First-principles data

According to LDA, the nickel germanide NiGe [F-43m] has an average DOS within approximately ±0.2 eV of the Fermi level of 0.500 states/eV per atom, a mean magnitude of the group velocity on the Fermi surface of 8.180 10⁵ m/s and a ΔE (vs. Pm-3m phase) of 419.9 meV/atom.

According to WC, β-MoSi2 [P6222] (+1.2% biaxial strain in the (0001) plane) (remark: doubtful: the gap is so narrow that the bands may be crossed or inverted) has a calculated E_g (direct) of 0.446 eV.

According to GGA-PBEsol, the osmium technetium oxide OsTcO6 [P4/mmm] (+1.5% uniaxial strain parallel to [001]) has a cell parameter a of 5.270 angstrom, a lattice parameter c of 3.782 angstrom, a ρ_calc of 6.072 g/cm^3, a mean NN distance of 1.870 angstrom, a shortest Tc nearest-neighbour distance of 1.865 angstrom and a maximum distance from Tc to its first-shell neighbors of 1.891 angstrom.

At the GGA-PBEsol level, ordered Si0.5Ge0.5 [P63mc] ((11-20) in-plane biaxial strain of -1.5%) shows a cell parameter a of 3.885 angstrom, a lattice parameter c of 12.69 angstrom, a ρ_calc of 3.988 g/cm^3, a mean NN distance of 2.373 angstrom, a shortest Si nearest-neighbour distance of 2.359 angstrom and a maximum distance from Si to its first-shell neighbors of 2.397 angstrom.